Computed values

Within HSE06 ΔSCF on r²SCAN+rVV10 geometries, a B atom (in B2H5; bonded to 3 H and B, and to Si of the surface) of the adsorbed product of the step Si-H* + B2H6 → Si-B2H5* + H2 on H-terminated Si(100)-(2×1) (one H per dimer atom) (coverage 0.85 × 10¹⁴ cm⁻²) (remark: not checked against measurements; the product may have lower forms; less sure, as electrons probably drifted into a level that the hole pulls down) is found to have a B 1s binding energy minus that of B bonded to 4 H and B in gaseous B₂H₆ of -2.14 eV.
Within r²SCAN ΔSCF on HSE06 geometries, a Si atom (bonded to 1 F at 1.58 Å and 3 C at 1.83 to 1.87 Å; bonded to the added F; 0.7 Å into the 4H-SiC from the interface) at a Si dangling bond (backed by three C) with added F (charge +1; spin moment 1 μB; at the interface) in a stack of SiO₂-covered 4H-SiC(112̄0) (remark: atoms' shifts narrowly missed their lab check; one small model of the interface; the mean of any spin-split line; includes a wider rearrangement of the stack; the frozen core made Si's shifts 12% too large in test molecules) is found to have a Si 2p core-level shift relative to the mean binding energy inside defect-free 4H-SiC of 1.14 eV.
A surface Ni atom (bonded to 6 Al and 4 Ni, and to Br of the adsorbate; 0.2 Å below the adsorbate-free surface's top heavy atom; one of 2 alike) beside adsorbed atomic Br on clean (110) surface of NiAl (coverage 1.08 × 10¹⁴ cm⁻²) was studied in RPBE ΔSCF on r²SCAN+rVV10 geometries (remark: its lab check passed, but had no case like this), where its Ni 2p3/2 binding energy (referenced to the Fermi level, calibrated to one measured line) equals 852.49 eV and its nickel 2p3/2 core-electron binding energy shift (ΔCEBE) from the same level in the substrate equals -0.38 eV.
Within rev-vdW-DF2, CCN adsorbed on Al-terminated Al3Ta(110) is found to have a net atoms-in-molecules (AIM) charge of the adsorbate of -2.26 e, a ΔΦ_ads at an area of 1.4 nm² per adsorbate of 0.38 eV and an upper end of the adsorbate's harmonic vibrational spectrum of 1871 1/cm.
the aqueous cleavage of the Si-O bond of Si(OH)2-O in the ring Si(OH)2O(SiH2O)4 (a cluster model of SiO2) by HF2⁻ (associative pathway, 3 additional explicit waters, etchant concentration 1 mol/L) was studied in ωB97M-V/SMD//B3LYP-D4 (remark: this method missed its lab check), where its Gibbs free energy of association of the separated reactants into the reactant complex at 25 °C equals 2.5 kJ mol⁻¹, its Gibbs free energy of the first transition state (Si-F bond formation) relative to the separated reactants at 25 °C equals 29.6 kJ mol⁻¹, its G(first intermediate, adduct) − G(separated reactants) at 25 °C equals 15.6 kJ mol⁻¹, its ΔG(TS2, 2 H transfers) vs. separated reactants at 25 °C equals 47.1 kJ mol⁻¹, its ΔG(separated reactants → adduct Int2) at 25 °C equals 29.0 kJ mol⁻¹ and its free energy at 25 °C of the third activated complex (cleavage of the Si-O bond) with the separated reactants taken as zero equals 35.1 kJ mol⁻¹.
The reaction Si-O + HF → Si-F + H-O of one molecule with one Si-O bond in amorphous SiO2 of low density (at one 1.61 Å bond picked for a low transition state, with the attacked Si bonded to 4 O, and the leaving O to 2 Si at an angle of 125° to the bond) was studied in rev-vdW-DF2 on r²SCAN+rVV10 geometries (remark: barely checked against measurements; the glass is a bond-switching model; probably about 0.2 eV too low, to judge by coupled cluster on molecules; the highest of 2 saddles), where its energy of the activated complex relative to the free gas and the bare glass equals 0.38 eV and its reaction barrier measured from the molecule's most stable state beside the bond equals 0.60 eV.
the acid dissociation [Fe(C₃H₃O₄)(H₂O)₅]²⁺ ⇌ [Fe(C₃H₂O₄)(H₂O)₄]⁺ + H₂O + H⁺ in water (ligand, in any protonation state: malonate) was studied in PBE0-D3(BJ)/SMD//B3LYP-D4 with no outer waters and a literature proton hydration energy (remark: the same calculation in ωB97M-V/SMD missed its lab check; the method's mean absolute error on like measurements is 4.1 log units), where its acid dissociation exponent at 25 °C equals -4.8.
initially bare Ir(111), after adsorbing 11.8 N per nm² (0.76 nm² cell) was studied in RPBE//r²SCAN+rVV10 (remark: r2SCAN+rVV10 missed its lab check on level shifts), where its work function equals 6.38 eV and its work-function difference, modified minus unmodified surface equals 1.02 eV.
Within PBE0-D3(BJ)//ωB97X-D3(BJ), the gas-phase ion-pair formation e⁻ + GeMeBr → GeMe⁺ + Br⁻ + e⁻ (remark: not checked against measurements) is found to have a minimum energy thermochemically required for the reaction at 0 K of 7.36 eV.
MoCl5 adsorbed on a full inhibitor layer of ethanethiol (bound by EtSH → C2H5S* + ½ H2; 5.9 per nm²), less one molecule per cell, on clean Mo(110) surface (surface cell area 1.54 nm²) was studied in transition-state theory on rev-vdW-DF2//r²SCAN+rVV10 (remark: not checked against measurements; the inhibitors move aside, over an unknown barrier; with estimated vibrations), where its Arrhenius activation energy of molecular desorption at 400 °C equals 3.24 eV, its log10 of the rate coefficient for molecular desorption in s⁻¹ at 250 °C equals -13.2, its log10 of the rate coefficient for molecular desorption in s⁻¹ at 400 °C equals -6.2 and its log10 of the rate coefficient for molecular desorption in s⁻¹ at 550 °C equals -1.8.
A free-standing 0.92 nm thick (111) film of CoSi2 (space group Fm-3m) (9 atomic layers, both faces Si-terminated and cut 0.77 Å above the next Co layer, 300 K, current along [10-1]) was studied in RPBE on rescaled r²SCAN geometries (remark: not checked against measurements), where its ballistic conductance per unit width equals 11.5 G₀/nm, its conductance per unit cross-section in the ballistic limit equals 0.956 ×10¹⁵ S/m², its ballistic conductance per unit area relative to bulk equals 1.22 and its σ/σ_bulk (same constant τ) equals 0.747.
Magnesium-site carbon (C_Mg) in magnesium aluminate spinel (space group #227) was studied in r2SCAN, where its shortest C–O separation, defect charge +2 equals 1.31 angstrom, its magnitude of the C displacement from its lattice site for defect charge +2 equals 0.64 angstrom, its shortest C–O separation, defect charge 0 equals 1.37 angstrom, its magnitude of the C displacement from its lattice site for defect charge 0 equals 1.23 angstrom, its shortest C–O separation, defect charge -1 equals 1.23 angstrom and its magnitude of the C displacement from its lattice site for defect charge -1 equals 1.48 angstrom.